{"formula": "AlN(10-10) surface with each top-layer Al capped by one NH2 and each top-layer N by one H", "case": "band of the symmetric N-C stretch of CH3 bonded to N (3 modes per cell) at the reacting site after the step N-H* + Hf(NMe2)4 → N-Hf(NMe2)3* + HNMe2, 0.9 nm² supercell", "xc": "r2SCAN+rVV10", "remark": "noisy force constants; the product may have lower forms", "Cartesian force constant of the bonded pair projected onto the bond axis [eV/Å²]": 20.1, "proportion of the band due to the named motion [%]": 67}
{"formula": "hydroxylated β-Ga2O3(010) (5.8 terminal OH/nm², 5.8 bridging OH/nm²)", "case": "band of the Ga-O stretch of OH bonded to Ga (mixed with the antisymmetric Ga-O stretch of OH bonded to two Ga; the 3rd highest in wavenumber of 3 such; 2 modes per cell), 1.4 nm² supercell", "xc": "r2SCAN+rVV10", "remark": "noisy force constants", "Cartesian force constant of the bonded pair projected onto the bond axis [eV/Å²]": 10.4, "proportion of the band due to the named motion [%]": 75}